Calculations on the band of the symmetric Si-Cl stretch of Cl bonded to Si (mixed with the skeletal bend at SiH bonded to two Cl and O; one mode per cell) at the reacting site after the step O-H* + SiHCl3 → O-SiHCl2* + HCl on amorphous SiO2 with 4.1 OH/nm² (1.5 nm² surface cell) with r2SCAN+rVV10 (remark: one small patch, and a learned potential made the glass; the product may have lower forms; less sure, as it couples to atoms that were held) yield a contrib. of named motion to band of 67 %.

Calculations on the band of the torsion of OH bonded to Hf (mixed with the Hf-O stretch of OH bonded to Hf; one mode per cell) at the reacting site before the step O-H* + SiMe3(NMe2) → O-SiMe3* + HNMe2 on hydroxyl-terminated monoclinic HfO2(-111) with 2.3 terminal and 2.3 bridged OH per nm² (1.3 nm² surface cell) with r2SCAN+rVV10 yield a contrib. of named motion to band of 66 %.

Calculations on the band of the skeletal bend at N bonded to two C and Hf (mixed with the skeletal bend at Hf bonded to three N and O; 2 modes per cell) at the reacting site after the step O-H* + Hf(NEtMe)4 → O-Hf(NEtMe)3* + HNEtMe on Si(100)-(2×1) with 0.5 ML OH and 0.5 ML H (one of each on every dimer, OH all on one side of the row) (1.2 nm² surface cell) with r2SCAN+rVV10 (remark: the product may have lower forms) yield a contrib. of named motion to band of 37 %.

With r2SCAN+rVV10, we obtain for the band of the bend of CH bonded to two C and Ru (mixed with the C-C stretch of CH bonded to two C and Ru; the highest in wavenumber of 7 such; one mode per cell) at the reacting site after the step aniline → NHPh* + H* (aniline dissociates at a bond to H) on bare Ru(0001) (1.0 nm² cell) (remark: the product may have lower forms) a contrib. of named motion to band of 59 %.

Calculations on the band of the rock of CH3 bonded to N (mixed with the rock of CH3 bonded to C; the lower in wavenumber of 2 such; 5 modes per cell) at the reacting site after the step N-H* + Hf(NEtMe)4 → N-Hf(NEtMe)3* + HNEtMe on β-Si3N4(0001) with 6.0 NH2 and 6.0 NH per nm² (1.5 nm² cell) with r2SCAN+rVV10 (remark: the product may have lower forms) yield a contrib. of named motion to band of 56 %.

Calculations on the band of the bend of GeH bonded to two Ge (mixed with the bend of H bonded to two Ge; the lower in wavenumber of 2 such; one mode per cell) at the reacting site after the step H* + H* → H2(g) (with both atoms from the first of two neighbouring top atoms that aren't dimerised (GeH-H and GeH-H); each site atom also has an outer H) on H-covered Ge(001)-2×1 (2.6 nm² cell) with r2SCAN+rVV10 (remark: the product may have lower forms) yield a contrib. of named motion to band of 59 %.

With r2SCAN+rVV10, we obtain for the band of the skeletal bend at CH2 bonded to C and N (mixed with the antisymmetric Hf-N stretch of N bonded to two C and Hf; skeletal bend at N bonded to two C and Hf; one mode per cell) at the reacting site after the step N-H* + Hf(NEtMe)4 → N-Hf(NEtMe)3* + HNEtMe on AlN(10-10), with one NH2 on each top Al and one H on each top N (0.9 nm² cell) (remark: noisy force constants; the product may have lower forms) a contrib. of named motion to band of 27 %.